compound  symmetry  theory  volume [Å³/atom]
C₉H₁₃NO₄  Cc  r2SCAN+rVV10  8.4
Ti₆VIr₅  Immm  DFT (r2SCAN)  14.7
Ca₆Ga₂Ge  Immm  DFT (r2SCAN)  29.9
La₅Y₄Sc  P4/mmm  DFT (r2SCAN)  34.9
KCa₂BiCl₈  P2/m  r2SCAN+rVV10  29.2
LiGeBS₄  I4̄  DFT (r2SCAN)  19.1
Ba₄Mg₃In  P4/mmm  DFT (r2SCAN)  41.0
K₅V₃Br₁₂  P6̄2m  r2SCAN+U+rVV10  29.7